Q: What does PBEsol give for Al₄PAs₃ [Amm2]?
A: The lattice constant a is 3.985 Å, the lattice constant b is 7.965 Å, the lattice constant c is 11.25 Å, the density is 3.381 g/cm³, the mean distance to the nearest neighbour is 2.419 Å and the shortest distance from Al to its first shell of neighbours is 2.393 Å.

Q: What does PBEsol give for ScGa2AlO6 [R3]?
A: The elastic Debye temperature is 665.7 K.